DFT results

Within RPBE ΔSCF on r2SCAN+rVV10 geometries, a surface Ta atom (bonded to H and 10 Ta, and to C and Pt of the adsorbate; level with the adsorbate-free surface's top heavy atom) beside reacted Pt(MeCp)Me3 (split into C8H13Pt (on Ta) and CH3 (on Ta)) on clean (110) surface of tantalum (surface concentration Γ = 0.81 nm⁻²) (remark: its lab check passed, but had no case like this; other products may be lower) is found to have a BE(Ta 4f7/2) relative to the Fermi edge with single-line experimental calibration of 21.94 eV and a ΔBE(Ta 4f7/2) vs. the substrate peak of 0.38 eV.
Within DD-r2SCAN + one-dimensional multiphonon theory with HSE06 coupling, the Al–As complex (AlSi–AsSi) in α-quartz silica (#154) (total magnetic moment 0 μB for q = 0 and 1 μB for q = -1) (remark: one charge is never the lowest (negative U); near or past the s-wave limit, so it only shows fast capture; such values missed their lab check badly, and real capture can be far faster) is found to have a σn (direct multiphonon, 300 K, q = 0) of 1.2e-13 cm².
Within r2SCAN+rVV10, the band of the antisymmetric N-H stretch of weakly hydrogen-bonded NH2 bonded to Hf and Si (one mode per cell) at the reacting site before the step N-H* + N-HfCl3* → (N)2HfCl2* + HCl (earlier: HfCl4 binds at N-H and loses Cl as HCl) on β-Si3N4(0001) with surface densities of 6.0 nm⁻² for NH2 and 6.0 nm⁻² for NH (cell area 1.5 nm²) is found to have an average length of the bonds undergoing the stretching vibration of 1.013 Å, an interatomic force constant along the bond axis, from the Cartesian Hessian of 41.1 eV/Å² and a H···Cl/N H-bond length of 2.49 Å.
Ta on Al's site in wurtzite AlN (P63mc) (charge -1, spin 3/2, about Cs symmetry, nucleus: Ta with 5 N at 2.08 to 2.79 Å, part of the defect and with the most spin) was studied in r2SCAN on HSE06 geometries (remark: transition-metal guests' couplings missed their lab check; sensitive to the k-mesh; rough, as it's sensitive to the k-mesh; the orbital term is left out, and may be large; the isotropic part lacks core polarization; in a test radical the isotropic part was over 25% off the all-electron value), where its dipolar hyperfine coupling constant of ¹⁸¹Ta (T in A∥ = a_iso + 2T) equals 27.4 MHz.